First-principles data

Compound & Case & Theory & N-C distance [Å] \\
\hline
gaseous NMe & name: methylnitrogen & ωB97X-D3(BJ) & 1.412 \\